First-principles data

Task: estimate the r2SCAN+rVV10 result for the reaction O-H* + Si(OMe)4 → O-Si(OMe)3* + MeOH (first ligand exchange) on amorphous SiO2 with 4.1 OH per nm² (1.45 nm² cell) (remark: one patch of a glass that a learned potential made).
Answer: lower bound on the imaginary mode frequency at the first-order saddle point 906 cm^-1